RPBE predicts that a Si dangling bond (backed by three O) near the interface of SiO2 on Si0.75Ge0.25(001) strained to Si (3.6 Å into the amorphous SiO2 from interface 2, total charge 0, reaction: Si• + H2O → Si-OH + H) (remark: one path at one site in one model; the bonds that change differ from those named; the released atom ends up bonded, not free; not checked against measurements) has an energy of the final state with respect to the neutral dangling bond plus free H₂O of -1.14 eV.
r2SCAN molecular dynamics gives one impact of a neutral 5 eV H atom on bare a-Al₂O₃ (impacting along the normal, with in-plane distances of 0.79 Å from O (0.6 Å below the surface top) and 0.88 Å from Al (1.2 Å below the surface top), at 0 K) (remark: not checked against measurements; one trajectory, not a mean; a learned potential made the glass) a residual broken-bond count in the slab of 0.00.